{"compound": "interstitial B at the metastable form of the coincidence interface of tetragonal MoSi2(110) with O-terminated α-quartz SiO2(0001)", "system": "area per solute 1.59 nm², supercell with 9:7 surface cells, rotation angle 19°, in-plane strains in SiO2 of 4.4% and 4%", "method": "DFT-r2SCAN", "remark": "not checked against measurements; an idealized interface, with no sites tried inside the SiO2; the partner has distorted; the clean interface may be only metastable; the host has moments that may be an artifact", "ΔE_seg for the preferred segregation site, vs an interstitial site in bulk MoSi2 (<0 = bound) [eV]": -2.08}